| compound | system | functional | remark | Ns↑ − Ns↓ in the atom's PAW sphere [electrons] | α minus β p-electron population in the atom's PAW sphere [electrons] | net spin of d character in the atom's projector augmented-wave sphere [electrons] |
|---|---|---|---|---|---|---|
| melt-quenched amorphous InGaZnO4 (quench rate 270 K/ps) | In atom (neighbours O at 2.09, 2.11, 2.18, 2.20 and 2.31 Å; nearest metal Ga at 2.86 Å; 2.78 Å from the defect) at an O vacancy (charge +1; the missing O was bonded to 2 In, 1 Ga and 1 Zn; nearest metals In at 1.9 Å, Zn at 2.3 Å, In at 2.8 Å, Ga at 3.3 Å and Ga at 3.4 Å) | r²SCAN | a learned potential made the glass; it may ionize in a larger cell; this form is never the stable one in HSE06 | 0.005 | 0.000 | 0.000 |